Simulation summary

orthorhombic Cu3SbTe4 (Pmn2_1, orthorhombic), (110)-oriented surface, 11.1 Å slab by r2SCAN+D3(BJ)-ATM => electronic density of states near the Fermi level (within about 0.2 eV) 0.524 states/eV per atom
tetragonal Co2Pt (I4_1/amd, tetragonal), (001)-oriented surface, 11.0 Å slab by DFT (r2SCAN) => electronic density of states near the Fermi level (within about 0.2 eV) 0.835 states/eV per atom, largest atomic spin magnetic moment 2.127 Bohr magnetons
Rb2NaMnF6, film with its surfaces parallel to the (100) planes, approx. thickness 12 Å, Br instead of the outermost F by DFT (PBEsol) => electronic density of states near the Fermi level (within about 0.2 eV) 0.171 states/eV per atom, spin polarization near the Fermi level 77.41 %, largest atomic spin magnetic moment 3.716 Bohr magnetons
tetragonal CaSc2In3 (P4/mmm, tetragonal) by hybrid DFT (HSE06) => electronic density of states near the Fermi level (within about 0.2 eV) 0.508 states/eV per atom